* InGaZnO4 (space group P2/m), Li on Zn's site next to W on In's site, with its cations ordered, in its lowest form at each charge: r2SCAN (remark: not checked against measurements) trace of the relaxation volume tensor for q = +2, E_F at the VBM 3.7 Å^3, ΔV_rel (q = +2, E_F = E_C) 10.1 Å^3, strain derivative of the defect formation energy, dE_f/dε, for biaxial tension in the (001) plane, q = +2, E_F at the VBM 188 meV/%, slope of defect formation energy vs. tensile strain, uniaxial stress along [100], charge +2, Fermi level at the valence band edge -8 meV/%